First-principles data

formula & symmetry & system & theory & average distance from each atom to its closest neighbor [angstrom] & distance between the top and bottom atomic planes of the slab [angstrom] & minimum atomic pair distance r$_{min}$ [angstrom] \\
\hline
InAlPSb(11$\bar{2}$0) & P3m1 & 4.2 Å film & HSE06 & 2.473 & 3.235 & 2.303 \\
Pt$_{7}$AlGe$_{2}$(100) & I4/mmm & 4.0 Å film & r²SCAN & 2.506 & 2.409 & 2.469 \\